Crystal  Symmetry  Theory  Density of states within about 0.4 eV of the Fermi level [states/eV per atom]
Si₈C₂SnGe₅  Fmm2  WC  0.137